Computed values

Within r²SCAN molecular dynamics, the recoil ejection of H from the surface of non-crystalline SiO<sub>2</sub> having 1.4 free OH groups per nm² of surface (individual trajectory of hydrogen recoiling perpendicularly outward from the very top of the slab, initial kinetic energy 7.391 eV, 1 H–O bond to the surface, 0 K, 1.45 nm² cell) (remark: a learned potential made the glass) is found to have a net upward shift of the hydrogen atom 1.45 fs into the trajectory of 0.54 Å, a net upward shift of the hydrogen atom 3.06 fs into the trajectory of 1.06 Å, a net upward shift of the hydrogen atom 5.01 fs into the trajectory of 1.52 Å, a net upward shift of the hydrogen atom 8.22 fs into the trajectory of 2.00 Å and a net upward shift of the hydrogen atom 13.77 fs into the trajectory of 2.51 Å.